Simulation summary

compound  symmetry  functional  field gradient Vzz (Se) [×10²¹ V/m²]  field gradient's asymmetry (Se)  field gradient Vzz (S) [×10²¹ V/m²]  field gradient's asymmetry (S)  quadrupole coupling size (S) [MHz]  highest NQR line (S) [MHz]
Cu2ZnGeSe2S2  Fmm2  DFT (r2SCAN)  29.9  0.53  12.1  0.20  20.2  10.2